First-principles data

| Compound | Case | Theory | Remark | Result |
|---|---|---|---|---|
| In-Zn-O in the amorphous phase (In:Zn at. ratio 2:1) | O vacancy (charge +1; the missing O was bonded to 4 In; nearest metals In at 2.0 Å, In at 2.3 Å, In at 2.4 Å, In at 2.8 Å and Zn at 3.7 Å) | HSE06 on r2SCAN geometries | not checked against measurements; a learned potential made the glass; the structure isn't a minimum in HSE06; it may ionize in a larger cell; this form is never the stable one in HSE06 | RMS field spread σ_B of the whole In, Ga and H EPR hyperfine pattern about its center of gravity 428.4 mT; standard deviation of the complete electron paramagnetic resonance line shape from hyperfine coupling to all indium, gallium and hydrogen nuclei but the single largest contributor 17.3 mT; participation ratio P of the spin distribution (~170-atom cell, whole cell = 1) 0.029 |
| In-Zn-O in the amorphous phase (In:Zn at. ratio 1:1) | interstitial H (charge 0; as H on metal; nearest metals Zn at 1.6 Å, Zn at 1.9 Å, In at 2.4 Å, Zn at 3.1 Å and Zn at 3.2 Å) | LAK on r2SCAN geometries | not checked against measurements; a learned potential made the glass; the structure isn't a minimum in HSE06; this form is never the stable one in HSE06 | RMS field spread σ_B of the whole In, Ga and H EPR hyperfine pattern about its center of gravity 13.8 mT; standard deviation of the complete electron paramagnetic resonance line shape from hyperfine coupling to all indium, gallium and hydrogen nuclei but the single largest contributor 11.3 mT; participation ratio P of the spin distribution (~160-atom cell, whole cell = 1) 0.081 |
| amorphous Ga-Zn oxide (Ga:Zn = 1:2) | O vacancy holding one H (charge 0; as H on metal; the missing O was bonded to 2 Ga and 2 Zn; nearest metals Ga at 1.8 Å, Zn at 2.6 Å, Zn at 2.8 Å, Zn at 3.3 Å and Ga at 3.4 Å) | DFT-r2SCAN | not checked against measurements; a learned potential made the glass; this form is never the stable one in HSE06 | RMS field spread σ_B of the whole In, Ga and H EPR hyperfine pattern about its center of gravity 57.1 mT; standard deviation of the complete electron paramagnetic resonance line shape from hyperfine coupling to all indium, gallium and hydrogen nuclei but the single largest contributor 0.3 mT; participation ratio P of the spin distribution (~160-atom cell, whole cell = 1) 0.048 |
| amorphous indium gallium zinc oxide with an atomic ratio of In:Ga:Zn = 1:3:2 | O vacancy holding one H (charge 0; as H on metal; the missing O was bonded to 2 Ga and 1 Zn; nearest metals Zn at 1.4 Å, Ga at 1.9 Å, Ga at 2.3 Å, Zn at 3.1 Å and Zn at 3.7 Å) | HSE06 on r2SCAN geometries | not checked against measurements; a learned potential made the glass; this form is never the stable one in HSE06 | RMS field spread σ_B of the whole In, Ga and H EPR hyperfine pattern about its center of gravity 58.1 mT; standard deviation of the complete electron paramagnetic resonance line shape from hyperfine coupling to all indium, gallium and hydrogen nuclei but the single largest contributor 3.9 mT; participation ratio P of the spin distribution (~170-atom cell, whole cell = 1) 0.037 |
| amorphous Ga2O3 | O vacancy holding one H (charge 0; as H on metal; the missing O was bonded to 3 Ga; nearest metals Ga at 1.8 Å, Ga at 1.8 Å, Ga at 1.9 Å, Ga at 3.1 Å and Ga at 3.7 Å) | HSE06 on r2SCAN geometries | not checked against measurements; a learned potential made the glass; this form is never the stable one in HSE06 | RMS field spread σ_B of the whole In, Ga and H EPR hyperfine pattern about its center of gravity 99.6 mT; standard deviation of the complete electron paramagnetic resonance line shape from hyperfine coupling to all indium, gallium and hydrogen nuclei but the single largest contributor 9.9 mT; participation ratio P of the spin distribution (~180-atom cell, whole cell = 1) 0.027 |
| In-Ga-O in the amorphous phase (In:Ga at. ratio 1:5) | O vacancy (charge +1; the missing O was bonded to 3 Ga; nearest metals Ga at 1.5 Å, Ga at 2.4 Å, Ga at 2.7 Å, Ga at 2.8 Å and Ga at 3.1 Å) | HSE06 on r2SCAN geometries | not checked against measurements; a learned potential made the glass; it may ionize in a larger cell; this form is never the stable one in HSE06 | RMS field spread σ_B of the whole In, Ga and H EPR hyperfine pattern about its center of gravity 150.5 mT; standard deviation of the complete electron paramagnetic resonance line shape from hyperfine coupling to all indium, gallium and hydrogen nuclei but the single largest contributor 37.7 mT; participation ratio P of the spin distribution (~180-atom cell, whole cell = 1) 0.025 |
| amorphous indium gallium zinc oxide with an atomic ratio of In:Ga:Zn = 2:1:3 | O vacancy (charge +1; the missing O was bonded to 2 In and 2 Zn; nearest metals In at 1.8 Å, Zn at 1.8 Å, Zn at 2.4 Å, In at 2.4 Å and Zn at 3.7 Å) | LAK on r2SCAN geometries | not checked against measurements; a learned potential made the glass; it may ionize in a larger cell; this form is never the stable one in HSE06 | RMS field spread σ_B of the whole In, Ga and H EPR hyperfine pattern about its center of gravity 339.7 mT; standard deviation of the complete electron paramagnetic resonance line shape from hyperfine coupling to all indium, gallium and hydrogen nuclei but the single largest contributor 16.8 mT; participation ratio P of the spin distribution (~160-atom cell, whole cell = 1) 0.048 |
| In-Ga-O in the amorphous phase (In:Ga at. ratio 2:1) | interstitial H (charge 0; as H on metal; nearest metals In at 2.1 Å, Ga at 2.7 Å, In at 2.8 Å, In at 3.2 Å and Ga at 3.2 Å) | HSE06 on r2SCAN geometries | not checked against measurements; a learned potential made the glass; the structure isn't a minimum in HSE06; this form is never the stable one in HSE06 | RMS field spread σ_B of the whole In, Ga and H EPR hyperfine pattern about its center of gravity 26.2 mT; standard deviation of the complete electron paramagnetic resonance line shape from hyperfine coupling to all indium, gallium and hydrogen nuclei but the single largest contributor 18.8 mT; participation ratio P of the spin distribution (~180-atom cell, whole cell = 1) 0.018 |
| amorphous In2O3 | O vacancy (charge +1) | LAK on r2SCAN geometries | not checked against measurements; a learned potential made the glass; such forms are almost never the stable ones; most sites may ionize in a larger cell | total In, Ga and H hyperfine broadening of the ESR signal (1σ), average of 6 sites 275.5 mT; rms width of the whole ESR spectrum from In, Ga and H hyperfine splittings (smallest of 6 sites) 200.8 mT; σ of the entire EPR pattern (In, Ga and H hfs), max of 6 sites 372.9 mT; 1σ variation in the total rms hyperfine broadening of the ESR spectrum by In, Ga and H nuclei over 6 sites 71.0 mT |
| In-Zn-O in the amorphous phase (In:Zn at. ratio 5:1) | interstitial H (charge 0; as H on metal; nearest metals Zn at 1.9 Å, Zn at 2.8 Å, Zn at 3.0 Å, In at 3.0 Å and In at 3.1 Å) | DFT-r2SCAN | not checked against measurements; a learned potential made the glass; this form is never the stable one in HSE06 | RMS field spread σ_B of the whole In, Ga and H EPR hyperfine pattern about its center of gravity 21.4 mT; standard deviation of the complete electron paramagnetic resonance line shape from hyperfine coupling to all indium, gallium and hydrogen nuclei but the single largest contributor 7.6 mT; participation ratio P of the spin distribution (~170-atom cell, whole cell = 1) 0.023 |
| amorphous indium gallium zinc oxide with an atomic ratio of In:Ga:Zn = 3:1:1 | O vacancy holding one H (charge 0; as H on metal; the missing O was bonded to 4 In; nearest metals In at 2.1 Å, In at 2.1 Å, In at 2.6 Å, In at 2.6 Å and In at 2.9 Å) | DFT-r2SCAN | not checked against measurements; a learned potential made the glass; it may ionize in a larger cell; this form is never the stable one in HSE06 | RMS field spread σ_B of the whole In, Ga and H EPR hyperfine pattern about its center of gravity 437.5 mT; standard deviation of the complete electron paramagnetic resonance line shape from hyperfine coupling to all indium, gallium and hydrogen nuclei but the single largest contributor 59.9 mT; participation ratio P of the spin distribution (~170-atom cell, whole cell = 1) 0.042 |
| amorphous In-Ga oxide (In:Ga = 1:1) | O vacancy (charge +1; the missing O was bonded to 1 In and 2 Ga; nearest metals Ga at 1.7 Å, Ga at 2.0 Å, In at 2.3 Å, In at 3.5 Å and In at 3.5 Å) | DFT-r2SCAN | not checked against measurements; a learned potential made the glass; this form is never the stable one in HSE06 | RMS field spread σ_B of the whole In, Ga and H EPR hyperfine pattern about its center of gravity 67.7 mT; standard deviation of the complete electron paramagnetic resonance line shape from hyperfine coupling to all indium, gallium and hydrogen nuclei but the single largest contributor 36.6 mT; participation ratio P of the spin distribution (~180-atom cell, whole cell = 1) 0.045 |
| amorphous In-Ga-Zn oxide (In:Ga:Zn = 1:2:1) | O vacancy (charge +1; the missing O was bonded to 3 In and 1 Ga; nearest metals In at 2.4 Å, In at 2.4 Å, In at 2.6 Å, Ga at 2.9 Å and Zn at 3.1 Å) | HSE06 on r2SCAN geometries | not checked against measurements; a learned potential made the glass; it may ionize in a larger cell; this form is never the stable one in HSE06 | RMS field spread σ_B of the whole In, Ga and H EPR hyperfine pattern about its center of gravity 600.5 mT; standard deviation of the complete electron paramagnetic resonance line shape from hyperfine coupling to all indium, gallium and hydrogen nuclei but the single largest contributor 63.2 mT; participation ratio P of the spin distribution (~170-atom cell, whole cell = 1) 0.034 |
| amorphous In-Ga-Zn oxide (In:Ga:Zn = 1:3:6) | O vacancy (charge +1; the missing O was bonded to 1 Ga and 3 Zn; nearest metals Ga at 1.6 Å, Zn at 2.0 Å, Zn at 2.0 Å, Zn at 2.6 Å and Zn at 3.5 Å) | LAK on r2SCAN geometries | not checked against measurements; a learned potential made the glass; this form is never the stable one in HSE06 | RMS field spread σ_B of the whole In, Ga and H EPR hyperfine pattern about its center of gravity 68.4 mT; standard deviation of the complete electron paramagnetic resonance line shape from hyperfine coupling to all indium, gallium and hydrogen nuclei but the single largest contributor 3.0 mT; participation ratio P of the spin distribution (~150-atom cell, whole cell = 1) 0.046 |
| In-Zn-O in the amorphous phase (In:Zn at. ratio 1:5) | O vacancy (charge +1; the missing O was bonded to 4 Zn; nearest metals Zn at 1.9 Å, Zn at 1.9 Å, Zn at 2.0 Å, Zn at 2.1 Å and Zn at 3.5 Å) | LAK on r2SCAN geometries | not checked against measurements; a learned potential made the glass; it may ionize in a larger cell; this form is never the stable one in HSE06 | RMS field spread σ_B of the whole In, Ga and H EPR hyperfine pattern about its center of gravity 6.5 mT; standard deviation of the complete electron paramagnetic resonance line shape from hyperfine coupling to all indium, gallium and hydrogen nuclei but the single largest contributor 5.1 mT; participation ratio P of the spin distribution (~150-atom cell, whole cell = 1) 0.102 |
| amorphous Ga-Zn oxide (Ga:Zn = 5:1) | O vacancy holding one H (charge 0; as H on metal; the missing O was bonded to 3 Ga; nearest metals Ga at 1.3 Å, Ga at 1.7 Å, Ga at 2.8 Å, Ga at 3.3 Å and Ga at 3.5 Å) | LAK on r2SCAN geometries | not checked against measurements; a learned potential made the glass; this form is never the stable one in HSE06 | RMS field spread σ_B of the whole In, Ga and H EPR hyperfine pattern about its center of gravity 81.5 mT; standard deviation of the complete electron paramagnetic resonance line shape from hyperfine coupling to all indium, gallium and hydrogen nuclei but the single largest contributor 39.2 mT; participation ratio P of the spin distribution (~170-atom cell, whole cell = 1) 0.050 |